First-principles data

## 3C-SiC, boron–boron defect pair (B_Si–B_Si), 3C polytype, charge -1, spin 1/2, about Cs symmetry, nucleus: C with 1 B at 1.79 Å and 3 Si at 1.88 Å, 2.72 Å from the atom with the most spin
HSE06 results
¹³C Fermi contact term a: 45.3 MHz
anisotropic ¹³C HFC A_aniso (A∥ = A_iso + 2A_aniso): 6.39 MHz
atomic spin population (Voronoi partitioning): 0.064 electrons
net s-electron spin within the atom's projector augmented-wave sphere: 0.007 electrons
PAW-sphere p spin population of the atom: 0.035 electrons

## C in Fd-3m, substitutional sodium (Na_C), charge -1, spin 1, about C2v symmetry, nucleus: C with 4 C at 1.52 to 1.54 Å, 3.65 Å from the atom with the most spin, mean of 6 alike
DD-PBE0 on HSE06 geometries results
¹³C Fermi contact term a: 4.85 MHz
anisotropic ¹³C HFC A_aniso (A∥ = A_iso + 2A_aniso): 0.84 MHz
atomic spin population (Voronoi partitioning): 0.011 electrons